Calculated properties

Task: estimate the r²SCAN result for monoclinic FeKSSe in C2.
Answer: conduction-band effective mass 5.04 m0

Task: estimate the r²SCAN result for LaGaO3 in Pm-3m.
Answer: conduction-band effective mass 0.65 m0

Task: estimate the r²SCAN result for rhombohedral strontium metaantimonate in R32.
Answer: conduction-band effective mass 0.45 m0

Task: estimate the r2SCAN+rVV10 result for LiSr2CuAs2 in P-6m2.
Answer: conduction-band effective mass 0.62 m0

Task: estimate the r²SCAN result for Tl2Ti2O5 in C2/m.
Answer: conduction-band effective mass 0.56 m0

Task: estimate the r²SCAN result for rhombohedral LiMnP in R-3m.
Answer: conduction-band effective mass 1.29 m0

Task: estimate the r²SCAN result for rhombohedral O3Pb2Rb2 in R32.
Answer: conduction-band effective mass 0.60 m0

Q: What does r²SCAN give for wolframite-type GaTaO4 in P2/c?
A: The conduction-band effective mass is 1.00 m0.

Task: estimate the r²SCAN result for orthorhombic N8Si6Sr in Imm2.
Answer: conduction-band effective mass 1.41 m0

Task: estimate the r²SCAN result for stishovite (silica) in P42/mnm.
Answer: conduction-band effective mass 0.45 m0
When SiO2 (amorphous) is measured, the electron mass is 0.5 m_e (film, tunnelling effective mass, thermally grown thin oxide, Fowler-Nordheim tunnelling).

Task: estimate the r²SCAN result for CaSc2O4 in Fd-3m.
Answer: conduction-band effective mass 0.93 m0

Task: estimate the r2SCAN+rVV10 result for Tl2FeGaS4 in C2.
Answer: conduction-band effective mass 5.23 m0